Computed values

## RhSrF7 (space group P21, No. 4)
r2SCAN results
formation energy from the elements: -2.47 eV per atom

## Fe2PbBaO5 (space group Imma, No. 74)
r2SCAN results
maximum local magnetic moment: 3.72 μB
saturation magnetic polarisation Js: 0.00 T
energy by which FM order is favored over the best competing order: -315 meV per magnetic atom

## OsLu (space group Pm-3m, No. 221)
r2SCAN results
formation energy from the elements: -0.19 eV per atom

## perovskite RbMnF3 (space group Pm-3m)
r2SCAN results
maximum local magnetic moment: 4.22 μB
saturation magnetic polarisation Js: 0.00 T
energy by which FM order is favored over the best competing order: -46 meV per magnetic atom

## UCaO4 (space group Cmmm, No. 65), no spin
r2SCAN results
theoretical min. direct gap: 2.23 eV

## thortveitite-type Mn2P2O7 (space group C2/m)
r²SCAN+rVV10 results
maximum local magnetic moment: 4.20 μB
saturation magnetic polarisation Js: 0.00 T
energy by which FM order is favored over the best competing order: -5 meV per magnetic atom

## CoCuF6 (space group I4/m, No. 87)
r²SCAN+U results
net magnetization: 0.25 μ_B/atom

## Mg2CuO3 (space group C2/c, No. 15)
r2SCAN results
theoretical min. direct gap: 1.50 eV